{"formula": "KB₄N₄Cl", "sg": "P3m1", "xc": "DFT-r2SCAN", "density [g/cc]": 1.85, "decomposition energy ΔEd (compound minus competing phases) [meV per atom]": 56, "E_coh per atom [eV per atom]": 6.10}